{"formula": "Cs2InBiCl6", "sg": "P4/mmm", "xc": "GGA-PBEsol", "volume per atom [Å3/atom]": 33.8}